DFT results

CaPd3B (Cmcm) by DFT-r2SCAN => Ca 3d PDOS at E_F (states/eV/Ca atom) 0.16, Pd 4d PDOS at E_F (states/eV/Pd atom) 0.31, B 2p PDOS at E_F (states/eV/B atom) 0.66